## non-crystalline SiO₂ with 4.1 surface OH groups per square nanometer, MoO2Cl2 adsorbed on a full inhibitor layer of (diethylamino)trimethylsilane (bound by SiMe3(NEt2) + H* → SiC3H9* + C4H11N; 2.8 per nm²), 1.45 nm² surface unit cell
transition-state theory on HSE06-D3(BJ)//r2SCAN+rVV10 results
remark: not checked against measurements; one patch of a glass that a learned potential made; the slab has a lower form; with estimated vibrations
log10 k_des (k_des in s⁻¹) for desorption of the intact molecule at 250 °C: 11.9
log10 k_des (k_des in s⁻¹) for desorption of the intact molecule at 400 °C: 12.9

## Ti2CN [I41/amd], H trapped at a vacancy of Ti
RPBE on rescaled r2SCAN geometries results
remark: not checked against measurements
log₁₀ c_v for 50% H trapping at 100 °C (c_v in vacancies per host atom): -25.1
log₁₀ c_v for 50% H trapping at 400 °C (c_v in vacancies per host atom): -14.0
log₁₀ c_v for 50% H trapping at 800 °C (c_v in vacancies per host atom): -8.9

## amorphous InGaZnO4 (cooled at 3 K/ps), O atom (bonded to 1 In and 2 Ga; 1.84 Å from the defect) at interstitial H (charge +1; as a hydroxyl; nearest metals Ga at 2.3 Å, Ga at 2.4 Å, In at 2.6 Å, Ga at 3.0 Å and Ga at 3.0 Å)
r2SCAN results
remark: not checked against measurements; a learned potential made the glass; without the cell's charged background, about 0.2 eV higher per unit of positive charge; with the core hole its sign may differ
ΔE_B(O 1s, initial state) with respect to the pristine-film O average: 0.61 eV
O 1s binding energy shift in the initial-state approximation, relative to the same atom without the defect: 0.49 eV

## amorphous ternary oxide containing indium and zinc in a mole ratio of 1 to 2, Zn atom (neighbours O at 1.98, 1.99, 2.03, 2.07 and 2.20 Å; nearest metal Zn at 2.78 Å; 4.38 Å from the defect) at interstitial H (charge 0; as H on metal; nearest metals Zn at 1.7 Å, Zn at 1.8 Å, Zn at 2.5 Å, Zn at 3.1 Å and In at 3.3 Å)
r2SCAN results
remark: a learned potential made the glass; the structure isn't a minimum in HSE06; this form is never the stable one in HSE06
atomic s spin population ρ_s in the PAW sphere: -0.003 electrons
p-projected spin density integrated over the atomic PAW sphere: 0.002 electrons
l = 2 spin population in the atom's PAW augmentation sphere: 0.021 electrons

## CH₃Br adsorbed on the Mo(321) surface
optB88-vdW//rev-vdW-DF2 results
remark: the same calculation in rev-vdW-DF2 missed its lab check on binding energies
adsorption Gibbs free energy ΔG_ads(T, p) at T = 200 °C and p = 10 Pa, harmonic approximation: 0.04 eV
adsorption Gibbs free energy ΔG_ads(T, p) at T = 300 °C and p = 10 Pa, harmonic approximation: 0.26 eV
adsorption Gibbs free energy ΔG_ads(T, p) at T = 400 °C and p = 10 Pa, harmonic approximation: 0.47 eV

## monoclinic HfO2 [P21/c], Sn on Hf's site, net spin 0 μB at charge 0 and 1 μB at charge -1
r2SCAN results
remark: one charge is never the lowest (negative U); from an extrapolated curve; such barriers missed their lab check, and real ones can be far lower
height of the crossing point above the initial-state minimum in the configuration coordinate diagram, electron capture at q = 0: 0.04 eV
nonradiative electron capture barrier in the Marcus approximation, charge state 0 before capture: 0.05 eV

## aqueous [Ni(C₂H₈N₂)₂(H₂O)₂]²⁺ ion, octahedral, triplet, ligand bound by 4 amine N; ligand, in any protonation state: ethylenediamine
ωB97M-V/SMD//B3LYP-D4 with no outer waters results
lowest Wiberg bond order from Ni to the ligand's amine N: 0.21
highest Wiberg bond order from Ni to the ligand's amine N: 0.22
Wiberg bond order between Ni and coordinated water: 0.13

## fluorinated anatase TiO2(101), with 5.2 terminal F and 5.2 bridging F per nm², etch step *TiF2 + HCl(g) → *TiF2-Cl + H (on 1 F) (HCl splitting its H-Cl bond), 1.16 nm² supercell
r2SCAN+rVV10 results
remark: not checked against measurements; other bonds change too; the product isn't quite the equation's
E_a (reverse): 0.77 eV

## adsorbed OH on β-Si₃N₄(0001) with surface densities of 6.0 nm⁻² NH₂ and 6.0 nm⁻² NH, not dissociated, surface concentration 0.67E14 cm-2
RPBE-D3//r2SCAN+rVV10 results
remark: not checked against measurements; a self-trapped state could be lower; the gap nearly closes, so it's sensitive to the cell and method
adsorption energy E_ads (negative = exothermic): -1.16 eV

## adsorbed O atom on an isolated WSe₂ monolayer (2H polytype) with both in-plane lattice constants expanded by 2%
r2SCAN+rVV10 results
remark: the same atoms are lower as another defect; not checked against measurements
binding energy of the free neutral atom to the sheet (positive if bound): 2.44 eV

## product complex of the gas-phase oxygen transfer CoCp(CO) + N2O → CoOCp(CO) + N2, triplet spin state
r2SCAN-D4//ωB97X-D3(BJ) results
remark: not checked against measurements
298 K enthalpy referenced to the isolated reactants: -143.5 kJ/mol

## gaseous TaEtCl3⁻, triplet, anion of: trichloro(ethyl)tantalum
ωB97X-D3(BJ) results
remark: a ground state's spin is unsure
Hirshfeld charge of the tantalum atom: 0.33 e
Hirshfeld charge of the ethyl ligand: -0.31 e
Hirshfeld net atomic charge on each chlorine: -0.34 e
Hirshfeld ρ_s(Ta): 1.59
Hirshfeld spin population on the ethyl ligand: 0.10
Hirshfeld spin population ρ_spin of each Cl: 0.10